Simulation summary

1. otherwise clean GaAs(110), reaction C2H5* + H* → C2H6(g) (recombinative desorption) at two bonded surface atoms (Ga-C2H5 and As-H), 1.35 nm² cell: ωB97M-V//r²SCAN+rVV10 (remark: not checked against measurements) energy change of reaction, final state = separated products -0.07 eV, reaction energy, final state = products on the surface before desorption -0.38 eV, desorption energy E_des (gaseous product) 0.31 eV
2. (CH3)3CNH2* → (CH3)3CNH* + H* on Al-terminated Al3Ta(110) with 17.2 Al/nm² preadsorbed, supercell area of 1.4 nm²: optB88-vdW//rev-vdW-DF2 (remark: not checked against measurements) energy change of the surface reaction, each species adsorbed on its own -0.43 eV
3. dissociation of adsorbed AlH(CH3)2 into adsorbed AlH(CH3) and CH3 on the Al/Co-terminated CoAl(110) surface already bearing 6.6 CH3 per nm², supercell area of 0.91 nm²: r²SCAN+rVV10//rev-vdW-DF2 (remark: this method puts whole depositions too far uphill; the layer rearranges into a higher form than its reference, and a lower one may exist; the slab's lower magnetic state isn't used) energy change of the surface reaction, each species adsorbed on its own 0.29 eV
4. α-cristobalite SiO2(101) with 4.9 single Si-OH groups per nm², reaction O-Hf(NEt2)3* + H → O-Hf(NEt2)2* + HNEt2 (ligand's removal by a hydrogen atom; following O-H* + Hf(NEt2)4 → O-Hf(NEt2)3* + HNEt2; the grafted Hf is bonded to one O and one OH of the surface), 1.63 nm² supercell: ωB97M-V//r²SCAN+rVV10 (remark: not checked against measurements) reaction energy with both reactants and products at infinite separation 0.22 eV, E_rxn with the gaseous product still adsorbed, relative to the separated reactants -0.47 eV, desorption energy E_des (gaseous product) 0.69 eV
5. (0001) facet of LaF3, ligand transfer F* + B(NMe2)3 → NMe2* + BF(NMe2)2, which hands NMe2 to a top La atom (originally bonded to 9 F), 1.33 nm² supercell: r²SCAN+rVV10 (remark: not checked against measurements; other bonds change too) energy of the separated products relative to the separated reactants 1.18 eV, energy change from the separated reactants to the products as adsorbed, desorption not included 0.69 eV, desorption energy of the product molecule 0.49 eV
6. the reaction CHCHCCO* → CHCHC* + CO* on Ir(100): rev-vdW-DF2 (remark: not checked against measurements) energy change of the surface reaction, each species adsorbed on its own -0.62 eV
7. reaction Al(C2H5)(dmap)* → Al(dmap)* + C2H5* on Al/Cu-terminated η2-CuAl(001) (axes b < c < a), dmap: 1-dimethylamino-2-propoxide: r²SCAN+rVV10//rev-vdW-DF2 (remark: this method puts whole depositions too far uphill) energy change of the surface reaction, each species adsorbed on its own -0.16 eV
8. surface step Pt(CH3)2(CO)2* + O* → Pt(CH3)2(CO)* + CO2* on the (111) face of platinum: r²SCAN+rVV10//rev-vdW-DF2 (remark: this method puts whole depositions too far uphill) energy change of the surface reaction, each species adsorbed on its own -0.21 eV
9. NH3* dissociating to NH2* + H* on Ru(10-15) at 2.4 Me-amd/nm², 1.69 nm² cell, Me-amd: N,N'-dimethylacetamidinate: rev-vdW-DF2 (remark: not checked against measurements) energy change of the surface reaction, each species adsorbed on its own -0.45 eV
10. elementary step Rh(CH3C(O)CHC(CH2)O)(acac)2* -> Rh(acac)2* + CH3C(O)CHC(CH2)O* over Rh(100), acac: acetylacetonate: RPBE//rev-vdW-DF2 (remark: this method puts whole depositions too far uphill) energy change of the surface reaction, each species adsorbed on its own -0.11 eV
11. amorphous phase of Al3O3N, reaction Al-O + H2 → Al-H + H-O of one molecule with one Al-O bond, one representative 1.76 Å bond, attacked Al coordinated by 2 O and 2 N, leaving O by 3 Al at 93° and 137° to that bond: r²SCAN+rVV10 (remark: this method missed its lab check on reaction energies; a learned potential made the glass; other bonds change too; the search is unsure in glasses with a metal; the attacked bond doesn't fully break) reaction energy ΔE referenced to the isolated molecule and the bare glass, negative if favorable 2.12 eV
12. the reaction Al(CH3)3* → Al(CH3)2* + CH3* on Al/Ir-terminated IrAl(110) precovered with 2.9 PF3 per nm², 1.02 nm² cell: rev-vdW-DF2 (remark: this method puts whole depositions too far uphill; a bond is so stretched that an adsorbate may be little more than its pieces; an adsorbed state may be short-lived) energy change of the surface reaction, each species adsorbed on its own -0.62 eV
13. the reaction Al(CH3)2(Cp)* → Al(CH3)2* + (Cp)* on Al/Ru-terminated RuAl(110): optB88-vdW//rev-vdW-DF2 (remark: this method puts whole depositions too far uphill; an adsorbate's ring lies on the surface, and has nearly left its metal) energy change of the surface reaction, each species adsorbed on its own -0.19 eV
14. surface reaction cyclo[CH(SiI)CHCHCHCH]* -> cyclo[CH(Si)CHCHCHCH]* + I* on mixed Ni–Si-terminated NiSi(010) (cell setting with b < a < c): r²SCAN+rVV10//rev-vdW-DF2 (remark: not checked against measurements) energy change of the surface reaction, each species adsorbed on its own -0.14 eV
15. monoclinic ZrO2(001) hydroxylated to 7.5 bridging OH/nm², reaction O-H* + SiH3(NiPr2) → O-SiH3* + HNiPr2 (first ligand exchange), cell area 1.07 nm²: r²SCAN+rVV10 (remark: not checked against measurements) final-state energy with the by-product desorbed, referenced to the isolated reactants (best site found) -0.94 eV
16. reaction Zr(CH3O)(MeCp)2(CH3)* + H* → Zr(MeCp)2(CH3)* + CH3OH* on Si-terminated ZrSi2(021) (axes c < a < b): optB88-vdW//rev-vdW-DF2 (remark: this method puts whole depositions too far uphill) energy change of the surface reaction, each species adsorbed on its own 1.03 eV
17. the reaction CH3OH* → CH2OH* + H* on Mo(110) precovered with 2.3 acac per nm², 1.75 nm² cell, acac: acetylacetonate: RPBE//rev-vdW-DF2 (remark: not checked against measurements; the layer has a lower arrangement that the search missed) energy change of the surface reaction, each species adsorbed on its own 0.21 eV
18. otherwise unpassivated Ge(001)-(2×1), reaction PHC(CH3)3* → PC(CH3)3* + H* (decomposition of an adsorbed fragment; the group's H moves to a surface Ge atom that is bonded to its site, and its P atom bonds to a surface Ge atom that is bonded to its site) at neighbouring atoms of two dimers in one row (Ge-PHC(CH3)3 and Ge-H), 2.56 nm² supercell: r²SCAN+rVV10 (remark: not checked against measurements) ΔrE 0.11 eV, reaction energy to the product at the most stable site found -0.04 eV
19. amorphous phase of ZnSnO3, reaction Zn-O + NH3 → Zn-NH2 + H-O of one molecule with one Zn-O bond, single site picked for low TS energy, d(Zn–O) = 1.92 Å, attacked Zn coordination 4 O, leaving O coordination 2 Zn + 1 Sn, angles to the bond at that O = 123°, 125°: rev-vdW-DF2 on r²SCAN+rVV10 geometries (remark: the same calculation in r2SCAN+rVV10 missed its lab check on reaction energies; a learned potential made the glass; other bonds change too; the search is unsure in glasses with a metal; the attacked bond doesn't fully break) reaction energy ΔE referenced to the isolated molecule and the bare glass, negative if favorable 0.98 eV
20. chlorinated monoclinic HfO2(-111), with 9.2 Cl per nm², ligand transfer Cl* + Hhfac → hfac* + HCl, which hands hfac to a top Hf atom (originally bonded to 4 O and 3 Cl), 1.31 nm² cell: rev-vdW-DF2//r²SCAN+rVV10 (remark: not checked against measurements; a far lower form of the product probably exists; includes the strain of a crowded layer) energy of the separated products relative to the separated reactants 0.40 eV, energy change from the separated reactants to the products as adsorbed, desorption not included 0.21 eV, desorption energy of the product molecule 0.19 eV
21. the reaction CH3CH(CH3)NCCH3* → CH3C(CH3)NCCH3* + H* on Al-terminated NiAl(100): RPBE//rev-vdW-DF2 (remark: not checked against measurements) energy change of the surface reaction, each species adsorbed on its own 0.48 eV
22. AlN(10-10) with every surface Al capped by one NH2 and every surface N by one H, reaction N-H* + AlH3(NMe3) → N-AlH2(NMe3)* + H2 (first ligand exchange), cell area 0.93 nm²: rev-vdW-DF2//r²SCAN+rVV10 (remark: not checked against measurements; other bonds change too) E_rxn (non-interacting reactants to non-interacting products) -1.69 eV, net energy change for adsorption plus surface reaction, starting from separated reactants and excluding product desorption -1.75 eV, desorption energy of the gaseous byproduct 0.06 eV
23. the reaction SiH2Cl2* → SiHCl2* + H* on Si-terminated IrSi(011) (axes b < a < c) precovered with 8.9 Cl per nm², 1.57 nm² cell: optB88-vdW//rev-vdW-DF2 (remark: not checked against measurements; the layer rearranges into a higher form than its reference, and a lower one may exist; an adsorbed state may be short-lived) energy change of the surface reaction, each species adsorbed on its own -0.33 eV
24. Zr(CH3C(CH2)CH3)Br3_ads → ZrBr3_ads + CH3C(CH2)CH3_ads on Al-terminated D023-ZrAl3(110): RPBE//rev-vdW-DF2 (remark: this method puts whole depositions too far uphill) energy change of the surface reaction, each species adsorbed on its own 0.12 eV
25. amorphous phase of Y2Si2O7, reaction Y-O + NH3 → Y-NH2 + H-O of one molecule with one Y-O bond, for cleavage of one typical Y–O bond of length 2.3 Å, Y center bound to 7 O, departing O bound to 1 Si and 3 Y, angles at O of 98°, 105° and 129° to the bond: r²SCAN on r²SCAN+rVV10 geometries (remark: the same calculation in r2SCAN+rVV10 missed its lab check on reaction energies; a learned potential made the glass; other bonds change too; the search is unsure in glasses with a metal; the attacked bond doesn't fully break) reaction energy ΔE referenced to the isolated molecule and the bare glass, negative if favorable 2.21 eV
26. C2(ads) → 2 C(ads) on Ti5Si3(0001) (Si/Ti termination): r²SCAN+rVV10//rev-vdW-DF2 (remark: not checked against measurements; run without spin, with rev-vdW-DF2's change with spin added; the program warned about an electronic state; an adsorbed atom has sunk below the surface) energy change of the surface reaction, each species adsorbed on its own -3.77 eV
27. amorphous silicon nitride with excess silicon and 13 at.% incorporated H (SiN:H, simulated as Si52N56H16), reaction Si-N + HBr → Si-Br + H-N of one molecule with one Si-N bond, at one 1.74 Å bond picked for a low transition state and for a low product, with the attacked Si bonded to 2 N and 2 Si, and the leaving N to 1 H and 2 Si at angles of 113° and 138° to the bond: r²SCAN on r²SCAN+rVV10 geometries (remark: the same calculation in r2SCAN+rVV10 missed its lab check on reaction energies; the glass is a bond-switching model; the attacked bond doesn't fully break) reaction energy ΔE referenced to the isolated molecule and the bare glass, negative if favorable -0.28 eV
28. α-AlF3(11-20), ligand transfer F* + SiHCl(CH3)2 → Cl* + SiHF(CH3)2, which hands Cl to a top Al atom (originally bonded to 5 F), 1.39 nm² cell: RPBE//r²SCAN+rVV10 (remark: not checked against measurements; the ligand ends on another atom) energy of the separated products relative to the separated reactants 0.05 eV, desorption energy of the product molecule -0.17 eV
29. (0001) face of beta-Si3N4 bearing 6.0 chlorine atoms and 6.0 NH groups per square nanometer, etch step (*N)2(*NH)SiCl + HF(g) + NH3(g) → (*N)2SiClF + *NH2 + NH3(g) (HF breaking the Si-N back bond (to *NH), with NH3 as the proton's relay), cell area 1.50 nm²: RPBE//r²SCAN+rVV10 (remark: not checked against measurements; other bonds change too; the path runs on past a lower adduct) E_rxn (non-interacting products minus non-interacting reactants) 1.77 eV, energy of reaction from infinitely separated reactants to surface-bound products prior to desorption 1.90 eV, desorption energy E_des of the volatile product -0.13 eV
30. bare InP(110), etch step (*P)2(*PF)InF → the surface without it + InF(g) (InF leaving; once the site has reacted with 1 F2), 1.47 nm² cell: HSE06-D3(BJ)//r²SCAN+rVV10 (remark: not checked against measurements) reaction energy with the separated products as the final state 2.98 eV
31. Ta(110) with its terrace covered by 0.8 F per nm², etch step *TaOF + *F → TaOF2(g) (the Ta is an adatom, and takes F from the terrace), 1.23 nm² supercell: rev-vdW-DF2//r²SCAN+rVV10 (remark: not checked against measurements; its electronic state is in doubt; the product is barely a minimum) ΔEr for forming the adsorbed products, before they desorb 0.63 eV
32. amorphous phase of GeO2, reaction Ge-O + CH3OH → Ge-OCH3 + H-O of one molecule with one Ge-O bond, a single typical 1.76 Å bond between the attacked Ge (bound to 4 O) and the leaving O (bound to 2 Ge, bond angle 126°): r²SCAN on r²SCAN+rVV10 geometries (remark: the same calculation in r2SCAN+rVV10 missed its lab check on reaction energies; a learned potential made the glass; the attacked bond doesn't fully break) reaction energy ΔE referenced to the isolated molecule and the bare glass, negative if favorable 0.65 eV